Calculated properties

Q: What does hybrid DFT (HSE06) give for Ca substituting for Mg in akimotoite (MgSiO3) (R-3) (1 in 8) (remark: doubtful: it includes the strain energy of another functional's geometry)?
A: The substitutional energy is 0.45 eV.

Task: estimate the r2SCAN+rVV10 result for a neutral sulfur-on-molybdenum antisite in triclinic Mo2S10Sn2W (P1) (30-atom supercell).
Answer: average outward displacement of the defect's nearest neighbors 0.117 Å and maximum displacement of a host atom from its unrelaxed position 0.213 Å

Q: What does hybrid DFT (HSE06) give for monoclinic Bi5Sn2Sr4 (P2/m)?
A: The theoretical E_gap is 0.00 eV.

Task: estimate the r2SCAN+rVV10 result for a hexagonal Al3RhSc3Si2(10-10) slab (P-62m) (5.7 Å thick film).
Answer: γ_surf 1.77 J m-2

Q: What does mBEEF give for cubic BMgRh3 (Pm-3m)?
A: The electronic DOS in a window of about ±0.4 eV centered on the Fermi energy is 0.682 states/eV per atom.

Q: What does hybrid DFT (HSE06) give for titanium-site platinum (12-fold site) in tetragonal Te4Ti5 (I4/m) (substitution level 1/15)?
A: The substitutional energy is -0.13 eV.

Task: estimate the MACE-MPA-0+D3(BJ) (machine-learned potential) result for an orthorhombic InN3Sc2(010) slab (Pmmn) (6.8 Å thick film).
Answer: γ_surf 1.53 J m-2

Q: What does optB86b-vdW give for a rhombohedral GeMgO6Y2(11-20) slab (R-3) (10.8 Å thick film)?
A: The electron affinity χ is 2.99 eV.